First-principles data

a-InGaZnO4, O atom (bonded to 2 Ga and 1 Zn; 3.03 Å from the defect) at an O vacancy (charge 0; the missing O was bonded to 1 Ga and 2 Zn; nearest metals Zn at 1.6 Å, Ga at 1.7 Å, Zn at 1.8 Å, Zn at 2.7 Å and Zn at 3.3 Å) by HSE06 on r²SCAN geometries (remark: such values missed their lab check; a learned potential made the glass) → quadrupole coupling C_Q of ¹⁷O 4.91 MHz